- BiSbS3, sheet: HSE06 hybrid DFT (remark: doubtful) electron affinity 5.11 eV
- ClINi, sheet, in-plane εxx = εyy = +2.4%: DFT (PBEsol) (remark: doubtful) electron affinity 4.83 eV
- SSe₃W₂, sheet: PW91 (remark: doubtful) electron affinity 3.42 eV
- CdBrI, sheet, -0.8% biaxial strain in its plane: DFT (PBE) (remark: doubtful) electron affinity 3.99 eV
- Sb₂SeTe₂, sheet, +3% uniaxial strain along the shortest lattice vector: DFT (PBE) electron affinity 4.61 eV
- BePS₃, sheet: r2SCAN+D4 electron affinity 3.79 eV
- HfO2, sheet: PW91 electron affinity 3.05 eV
- gallium telluride (GaTe), sheet, keeping the GaSe lattice: r2SCAN meta-GGA electron affinity 3.47 eV
- WTe2, sheet, +3% biaxial strain in its plane: r2SCAN meta-GGA electron affinity 4.16 eV
- ClPZn₂, sheet: PW91+SOC (remark: doubtful) electron affinity 4.10 eV
- SeTeTi, sheet, keeping the ZrSeTe lattice: r2SCAN meta-GGA (remark: doubtful) electron affinity 5.03 eV
- boron nitride (BN), sheet, in-plane εxx = εyy = +2.25%: MS2 electron affinity 1.00 eV
- WMoS4, sheet, -1% biaxial strain in its plane: r2SCAN meta-GGA electron affinity 4.05 eV
- O₂PbSn, sheet, uniaxial strain εyy = +0.5%, y in-plane and ⊥ shortest lattice vector: DFT (PBE) electron affinity 2.20 eV
- manganese(II) iodide (MnI₂), sheet: DFT (PBEsol) (remark: not the ground state) electron affinity 4.36 eV
- BiI₆Sb, sheet: r2SCAN meta-GGA electron affinity 3.77 eV
- indium monoselenide (InSe), sheet: PW91 electron affinity 4.62 eV
- MoTe₄W, sheet: r2SCAN meta-GGA electron affinity 3.61 eV
- bismuth selenide (Bi₂Se₃), sheet: DFT (PBE) electron affinity 4.54 eV
- tin monosulfide (SnS), sheet: DFT (PBEsol) electron affinity 3.21 eV
- S₃Se₄Sn₂TeZr₂, sheet: rSCAN (remark: doubtful) electron affinity 5.86 eV
- WSeTe, sheet, +2.25% uniaxial strain along a shortest lattice vector, other dimensions held: DFT-LDA (remark: doubtful) electron affinity 4.19 eV
- molybdenum ditelluride (MoTe₂), sheet: DFT (PBEsol) electron affinity 3.74 eV
- Br₃ClHg₂, sheet: PBE+D3(BJ) (remark: doubtful: it relaxed to a cell whose proportions differ from the given one's by over 8%) electron affinity 4.41 eV
- gallium(II) sulfide (GaS), sheet, in-plane εxx = εyy = -3%: HSE06@PBE electron affinity 3.40 eV
- antimony telluride (Sb₂Te₃), sheet, in-plane εxx = εyy = +3%: DFT (PBE) electron affinity 4.88 eV
- In2SeS, sheet, +1% biaxial strain in its plane: r2SCAN meta-GGA (remark: doubtful) electron affinity 4.49 eV
- germanium selenide (GeSe), sheet: HSE06+D3(BJ) (remark: doubtful) electron affinity 3.58 eV
- GeTe, sheet, +2% biaxial strain in its plane: WC electron affinity 3.49 eV
- BiInSe₃, sheet: DFT (PBE) electron affinity 5.81 eV
- antimony oxysulfide (Sb₂OS₂), sheet, uniaxial strain εyy = +1.2%, y in-plane and ⊥ shortest lattice vector: r2SCAN meta-GGA electron affinity 3.32 eV
- germanium monoxide (GeO), sheet: PW91 electron affinity 3.23 eV